Calculated properties

Formula  Theory  Remark  Electronic reaction energy [eV]  Reaction free energy with each gas at 1 bar (200 °C) [eV]  Reaction free energy with each gas at 1 bar (300 °C) [eV]  Reaction free energy with each gas at 1 bar (400 °C) [eV]
reaction 2 MoO2Br2(g) + SiH(CH3)3(g) → Mo(s) + MoOBr2(g) + SiBr2(g) + 3 CO(g) + 5 H2(g)  optB88-vdW//rev-vdW-DF2  this method missed its lab check, putting depositions too far uphill  9.52  3.97  3.03  2.08